Calculations on a N–Mg defect pair (N$_{\mathrm{C}}$–Mg$_{\mathrm{Si}}$) in 4H-silicon carbide (4H polytype, charge 0, spin 1/2, on the hexagonal site of C and the quasi-cubic site of Si, about C1 symmetry, nucleus: C with 3 Si at 1.85 to 1.87 Å and 1 Mg at 2.18 Å, with the most spin) with PBEsol on HSE06 geometries yield an A$_{iso}$(¹³C) of 25.1 MHz, a dipolar ¹³C hyperfine coupling constant T (A∥ = a$_{iso}$ + 2T) of 34.2 MHz and a N↑ − N↓ in the atom's Voronoi cell of 0.367 electrons.
Calculations on the Si–vacancy pair (Va$_{\mathrm{C}}$–Si$_{\mathrm{C}}$) in cubic diamond (carbon) (charge -1, spin 1/2, about C2h symmetry, nucleus: C with 4 C at 1.53 to 1.55 Å, 2.46 Å from the atom with the most spin, mean of 4 alike) with DFT-HSE06 yield an A$_{iso}$(¹³C) of 7.98 MHz, a dipolar ¹³C hyperfine coupling constant T (A∥ = a$_{iso}$ + 2T) of 2.09 MHz, a N↑ − N↓ in the atom's Voronoi cell of 0.014 electrons, an integrated s spin density inside the atomic PAW sphere of 0.001 electrons and a N$_{p}$↑ − N$_{p}$↓ in the atom's PAW sphere of 0.011 electrons.